| Compound | Space group | Method | Result | observed |
|---|---|---|---|---|
| iron(II) diphosphate | P-1 | r2SCAN+U | crystal density 3.85 g/cm³; decomposition energy ΔEd (compound minus competing phases) -16 meV per atom | - |
| rhodium monosilicide | Pnma | r2SCAN meta-GGA | crystal density 7.96 g/cm³; decomposition energy ΔEd (compound minus competing phases) -49 meV per atom; crystal binding energy relative to isolated atoms 5.90 eV/atom; total DOS at the Fermi energy 0.27 per eV per atom | density = 8.071 g/cm³ (MnP type, X-ray density) |
| Hg8PdMn | Pm | r2SCAN meta-GGA | crystal density 12.35 g/cm³; crystal binding energy relative to isolated atoms 1.19 eV/atom; total DOS at the Fermi energy 0.29 per eV per atom | - |
| NbTi2As3 | P6_3/mmc | r2SCAN meta-GGA | crystal density 6.46 g/cm³; crystal binding energy relative to isolated atoms 4.98 eV/atom; total DOS at the Fermi energy 0.54 per eV per atom | - |
| TiAgF6 | P-1 | r2SCAN meta-GGA | crystal density 4.04 g/cm³; decomposition energy ΔEd (compound minus competing phases) -6 meV per atom; crystal binding energy relative to isolated atoms 4.37 eV/atom | - |
| PtNiTa | P2_1/m | r2SCAN meta-GGA | crystal density 16.40 g/cm³; decomposition energy ΔEd (compound minus competing phases) 22 meV per atom; crystal binding energy relative to isolated atoms 6.66 eV/atom; total DOS at the Fermi energy 0.37 per eV per atom | - |
| VScAs | I4/mmm | r2SCAN meta-GGA | crystal density 5.73 g/cm³; decomposition energy ΔEd (compound minus competing phases) 74 meV per atom; crystal binding energy relative to isolated atoms 4.84 eV/atom; total DOS at the Fermi energy 0.63 per eV per atom | - |
| MnIrTe | F-43m | r2SCAN meta-GGA | crystal density 10.66 g/cm³; decomposition energy ΔEd (compound minus competing phases) 183 meV per atom; crystal binding energy relative to isolated atoms 4.48 eV/atom; total DOS at the Fermi energy 0.46 per eV per atom | - |
| C4S4F6 | P-1 | r2SCAN+D4 | crystal density 2.09 g/cm³; decomposition energy ΔEd (compound minus competing phases) 263 meV per atom | - |
| W2YB2 | C2/c | GGA-PBE | crystal density 10.45 g/cm³; decomposition energy ΔEd (compound minus competing phases) 294 meV per atom; crystal binding energy relative to isolated atoms 6.78 eV/atom; total DOS at the Fermi energy 0.41 per eV per atom | - |
| Na4ReN3 | Cc | r2SCAN meta-GGA | crystal density 4.07 g/cm³; decomposition energy ΔEd (compound minus competing phases) -16 meV per atom; crystal binding energy relative to isolated atoms 3.70 eV/atom | - |
| IrO2H | R3m | r2SCAN+rVV10 | crystal density 9.95 g/cm³; decomposition energy ΔEd (compound minus competing phases) 160 meV per atom; crystal binding energy relative to isolated atoms 4.70 eV/atom | - |